DFT results

compound  symmetry  case  functional  result
LiAlAs₂O₇  C2  -  r2SCAN  formation energy per atom -1.98 eV atom⁻¹
CaY₂Cu₃Si₃  P-6m2  (0001) slab, differently terminated  r2SCAN  surface formation energy 1.27 J/m^2